rVV10 gives Hf3STe2Se3 (space group P1) a ΔEf of -1.16 eV atom⁻¹.